| compound | space group | system | theory | remark | result |
|---|---|---|---|---|---|
| trinickel silicide (Ni3Si) | Pm-3m | antisite–interstitial pair (Si_Ni + Ni_i), most stable configuration found | PBEsol + dilute-defect thermodynamics with r²SCAN vibrations | not checked against measurements; uses lower magnetic states in which it wasn't relaxed | log10 of the equilibrium concentration per lattice site at 400 °C (stoichiometric crystal) -27.7; log10 of the equilibrium concentration per lattice site at 400 °C (0.2 at.% excess Ni) -32.0; log10 of the equilibrium concentration per lattice site at 400 °C (0.2 at.% excess Si) -23.4 |
| copper dialuminide (CuAl2) | I4/mcm | antisite copper on the aluminum sublattice | r²SCAN + dilute-defect thermodynamics with r²SCAN vibrations | not checked against measurements | log10 of the equilibrium concentration per lattice site at 400 °C (stoichiometric crystal) -4.7; log10 of the equilibrium concentration per lattice site at 400 °C (0.2 at.% excess Al) -6.8; log10 of the equilibrium concentration per lattice site at 400 °C (0.2 at.% excess Cu) -2.7 |
| Al3Pd2 | P-3m1 | vacancy on the aluminum sublattice, mult. 1, site sym. -3m. | RPBE + dilute-defect thermodynamics with r²SCAN vibrations | the same calculation in r2SCAN missed its lab check on diffusion in compounds | log10 of the equilibrium concentration per lattice site at 400 °C (stoichiometric crystal) -12.6; log10 of the equilibrium concentration per lattice site at 400 °C (0.2 at.% excess Al) -12.9; log10 of the equilibrium concentration per lattice site at 400 °C (0.2 at.% excess Pd) -12.1 |
| zirconium disilicide (ZrSi2) | Cmcm | antisite–interstitial pair (Zr_Si + Si_i), most stable configuration found | PBEsol + dilute-defect thermodynamics with r²SCAN vibrations | not checked against measurements | log10 of the equilibrium concentration per lattice site at 400 °C (stoichiometric crystal) -42.2; log10 of the equilibrium concentration per lattice site at 400 °C (0.2 at.% excess Si) -48.6; log10 of the equilibrium concentration per lattice site at 400 °C (0.2 at.% excess Zr) -28.3 |
| Al3Sc | Pm-3m | interstitial Sc, in an open site, not as a dumbbell, lowest such form found | PBEsol + dilute-defect thermodynamics with r²SCAN vibrations | not checked against measurements | log10 of the equilibrium concentration per lattice site at 400 °C (stoichiometric crystal) -30.3; log10 of the equilibrium concentration per lattice site at 400 °C (0.2 at.% excess Al) -37.2; log10 of the equilibrium concentration per lattice site at 400 °C (0.2 at.% excess Sc) -24.0 |
| Rh2Si | Pnma | antisite rhodium on the silicon sublattice | PBEsol + dilute-defect thermodynamics with r²SCAN vibrations | not checked against measurements | log10 of the equilibrium concentration per lattice site at 400 °C (stoichiometric crystal) -11.6; log10 of the equilibrium concentration per lattice site at 400 °C (0.2 at.% excess Rh) -2.7; log10 of the equilibrium concentration per lattice site at 400 °C (0.2 at.% excess Si) -26.1 |
| elemental ruthenium (Ru) | P6_3/mmc | lattice vacancy | RPBE + dilute-defect thermodynamics with r²SCAN vibrations | the same calculation in r2SCAN missed its lab check on diffusion in compounds, but not in pure metals | log10 of the equilibrium concentration per lattice site at 400 °C -19.0 |
| Al3Zr | Pm-3m | interstitial Zr, in an open site, not as a dumbbell, lowest such form found | r²SCAN + dilute-defect thermodynamics with r²SCAN vibrations | not checked against measurements | log10 of the equilibrium concentration per lattice site at 400 °C (stoichiometric crystal) -24.4; log10 of the equilibrium concentration per lattice site at 400 °C (0.2 at.% excess Al) -27.4; log10 of the equilibrium concentration per lattice site at 400 °C (0.2 at.% excess Zr) -21.1 |
| PdAl | P213 | Pd vacancy | PBEsol + dilute-defect thermodynamics with r²SCAN vibrations | the same calculation in r2SCAN missed its lab check on diffusion in compounds | log10 of the equilibrium concentration per lattice site at 400 °C (stoichiometric crystal) -11.8; log10 of the equilibrium concentration per lattice site at 400 °C (0.2 at.% excess Al) -7.6; log10 of the equilibrium concentration per lattice site at 400 °C (0.2 at.% excess Pd) -16.0 |
| nickel disilicide (NiSi2) | Fm-3m | antisite silicon on the nickel sublattice | PBEsol + dilute-defect thermodynamics with r²SCAN vibrations | not checked against measurements; which defect holds an off-stoichiometry is unsure | log10 of the equilibrium concentration per lattice site at 400 °C (stoichiometric crystal) -8.2; log10 of the equilibrium concentration per lattice site at 400 °C (0.2 at.% excess Ni) -11.3; log10 of the equilibrium concentration per lattice site at 400 °C (0.2 at.% excess Si) -3.7 |
| Al2Ti | Cmmm | interstitial titanium, hollow-site interstitial rather than dumbbell, minimum-energy such site found, lattice a < b | RPBE + dilute-defect thermodynamics with r²SCAN vibrations | not checked against measurements | log10 of the equilibrium concentration per lattice site at 400 °C (stoichiometric crystal) -27.2; log10 of the equilibrium concentration per lattice site at 400 °C (0.2 at.% excess Al) -30.6; log10 of the equilibrium concentration per lattice site at 400 °C (0.2 at.% excess Ti) -23.8 |
| TiSi2 | Fddd | interstitial Si, Si-Si dumbbell on Si's site, lowest such form found, with a the shortest axis and c the longest | RPBE + dilute-defect thermodynamics with r²SCAN vibrations | not checked against measurements | log10 of the equilibrium concentration per lattice site at 400 °C (stoichiometric crystal) -16.0; log10 of the equilibrium concentration per lattice site at 400 °C (0.2 at.% excess Si) -11.0; log10 of the equilibrium concentration per lattice site at 400 °C (0.2 at.% excess Ti) -20.4 |
| AlAu | P2_1/m | interstitial gold, in an interstitial hole, non-split, lowest formation energy among the sites found, unit cell with beta = 92 deg | RPBE + dilute-defect thermodynamics with r²SCAN vibrations | not checked against measurements | log10 of the equilibrium concentration per lattice site at 400 °C (stoichiometric crystal) -10.3; log10 of the equilibrium concentration per lattice site at 400 °C (0.2 at.% excess Al) -11.5; log10 of the equilibrium concentration per lattice site at 400 °C (0.2 at.% excess Au) -8.3 |
| vanadium disilicide (VSi2) | P6_222 | interstitial vanadium, in an interstitial hole (non-split), lowest formation energy among the sites found | r²SCAN + dilute-defect thermodynamics with r²SCAN vibrations | not checked against measurements | log10 of the equilibrium concentration per lattice site at 400 °C (stoichiometric crystal) -39.9; log10 of the equilibrium concentration per lattice site at 400 °C (0.2 at.% excess Si) -52.0; log10 of the equilibrium concentration per lattice site at 400 °C (0.2 at.% excess V) -31.8 |
| AlRe2 | I4/mmm | antisite rhenium on the aluminum sublattice | RPBE + dilute-defect thermodynamics with r²SCAN vibrations | not checked against measurements | log10 of the equilibrium concentration per lattice site at 400 °C (stoichiometric crystal) -9.5; log10 of the equilibrium concentration per lattice site at 400 °C (0.2 at.% excess Al) -16.3; log10 of the equilibrium concentration per lattice site at 400 °C (0.2 at.% excess Re) -2.7 |
| aluminium (Al) | Fm-3m | interstitial aluminum, aluminum split-interstitial pair centered on an aluminum lattice site, approx. ⟨100⟩-oriented | PBEsol + dilute-defect thermodynamics with r²SCAN vibrations | not checked against measurements | log10 of the equilibrium concentration per lattice site at 400 °C -16.3 |